{"formula": "In3AlAs4", "sg": "P-43m", "case": "La on Al's site, an ordered alloy, with the pure elements as reservoirs", "xc": "HSE06 hybrid DFT", "remark": "a hybrid suits this metal reservoir poorly; not checked against measurements", "defect formation energy at mid-gap [eV]": -0.34, "defect charge state q (E_F at midgap) [e]": 0.00, "formation energy E_f of the defect with charge 0 for a Fermi level at the top of the valence band [eV]": -0.34}